First-principles data

When Cs4RbK3Cl8 (space group R-3m) is calculated with r²SCAN+rVV10, the number of electrons in occupied 3p states per Cl atom is 5.8 and the centre of gravity of the occupied Cl 3p states with respect to the top of the valence band is -0.34 eV.
When Ba6PS2I3 (space group C2/m) is calculated with r²SCAN+rVV10, the number of electrons in occupied 5p states per Ba atom is 6.0, the DOS-weighted average of E − E_F over occupied Ba 5p states is -14.74 eV, the number of electrons in occupied 3p states per P atom is 5.0, the DOS-weighted average of E − E_F over occupied P 3p states is -2.29 eV, the number of electrons in occupied 3p states per S atom is 5.4 and the DOS-weighted average of E − E_F over occupied S 3p states is -3.99 eV.
When WFeGe (space group F-43m) is calculated with r²SCAN, the number of electrons in occupied 5d states per W atom is 4.9, the centre of gravity of the occupied W 5d states with respect to the top of the valence band is -2.57 eV, the number of electrons in occupied 3d states per Fe atom is 7.0, the centre of gravity of the occupied Fe 3d states with respect to the top of the valence band is -1.81 eV, the number of electrons in occupied 4s states per Ge atom is 1.3 and the centre of gravity of the occupied Ge 4s states with respect to the top of the valence band is -9.40 eV.
When MoTeS (space group P63mc) is calculated with r²SCAN+rVV10, the number of electrons in occupied 3p states per S atom is 4.4 and the centre of gravity of the occupied S 3p states with respect to the top of the valence band is -3.94 eV.
We ran r²SCAN+rVV10 on C10H20CuN2O4 (space group P1) and found that its number of electrons in occupied 2p states per N atom is 4.0, its centre of gravity of the occupied N 2p states with respect to the top of the valence band is -5.96 eV, its number of electrons in occupied 1s states per H atom is 0.6, its centre of gravity of the occupied H 1s states with respect to the top of the valence band is -5.37 eV, its number of electrons in occupied 3d states per Cu atom is 9.3 and its centre of gravity of the occupied Cu 3d states with respect to the top of the valence band is -2.24 eV.
When YPdP (space group P63/mmc) is calculated with r²SCAN, the number of electrons in occupied 4d states per Y atom is 2.0, the DOS-weighted average of E − E_F over occupied Y 4d states is -3.22 eV, the number of electrons in occupied 4d states per Pd atom is 9.3, the DOS-weighted average of E − E_F over occupied Pd 4d states is -3.97 eV, the number of electrons in occupied 3p states per P atom is 3.9 and the DOS-weighted average of E − E_F over occupied P 3p states is -3.78 eV.
When Ti2Ir3Al2 (space group R-3m) is calculated with r²SCAN, the number of electrons in occupied 3d states per Ti atom is 2.7, the DOS-weighted average of E − E_F over occupied Ti 3d states is -2.46 eV, the number of electrons in occupied 5d states per Ir atom is 8.1, the DOS-weighted average of E − E_F over occupied Ir 5d states is -3.45 eV, the number of electrons in occupied 3p states per Al atom is 2.3 and the DOS-weighted average of E − E_F over occupied Al 3p states is -4.09 eV.
When KLiZrCl6 (space group P-31c) is calculated with r²SCAN+rVV10, the number of electrons in occupied 3p states per K atom is 6.0, the centre of gravity of the occupied K 3p states with respect to the top of the valence band is -10.84 eV, the number of electrons in occupied 4d states per Zr atom is 2.3, the number of electrons in occupied 3p states per Cl atom is 5.5 and the centre of gravity of the occupied Cl 3p states with respect to the top of the valence band is -1.12 eV.